First-principles data

Pd3Ag2HgTe2 [Pmma] | PBEsol, quasi-harmonic to first order | mean linear thermal expansion at 300 K by PBEsol 15.1 10⁻⁶/K | mean linear thermal expansion from 300 to 1000 K by PBEsol 15.4 10⁻⁶/K | mean Grüneisen parameter at 300 K by PBEsol 2.48